Q: What does r²SCAN+rVV10 give for an S atom (in F2S, which has no bond to the surface; bonded to 2 F; accepting an H bond from O) of reacted SF4 (split into F2S (with no bond to the surface) and 2 × F (on Si)) on (2×1)-reconstructed Si(100) surface with one Si–OH and one Si–H per dimer, all Si–OH on the same side of the row (coverage 0.85 per nm²) (remark: the surface is metastable, as it has a lower form; other products may be lower)?
A: The S–F bond length is 1.60 Å, the acceptor···H separation in the H bond accepted from O–H is 2.32 Å and the perpendicular height above the outermost heavy atom of the adsorbate-free substrate is 2.2 Å.